Computed values

r2SCAN run on initially adsorbate-free Cu(110) slab with Br added at an areal density of 8.4 nm⁻², recoil ejection of Br from the surface, 0.72 nm² slab at 0 K, outermost Br launched along the outward normal, 2 bonds to substrate Cu finished: mean bromine-copper bond length to the surface before the kick = 2.43 angstrom, initial Bader charge of the Br recoil atom = -0.44 e, average QTAIM charge of the Cu atoms directly bonded to it before the impulse = 0.25 e